Simulation summary

Compound  Symmetry  Case  Functional  Remark  ²⁹Si isotropic hyperfine coupling constant [MHz]  ²⁹Si dipolar hyperfine coupling T (A∥ = a_iso + 2T) [MHz]
4H-CSi  P63mc  B_C–F_i, 4H polytype, charge -1, spin 1/2, on the quasi-cubic site of C, about Cs symmetry, nucleus: Si with 1 F at 1.88 Å, 3 C at 1.88 to 1.94 Å and 1 B at 2.03 Å, 2.03 Å from the atom with the most spin, mean of 2 alike  HSE  this charge is never the stable one; the isotropic part lacks core polarization  -64.0  -12.7
diamond cubic Si  Fd-3m  Au_Si–Sb_Si, charge -1, spin 1/2, about Cs symmetry, nucleus: Si with 4 Si at 2.32 to 2.36 Å, 3.84 Å from the atom with the most spin, mean of 2 alike  HSE  the isotropic part lacks core polarization  -18.3  -2.47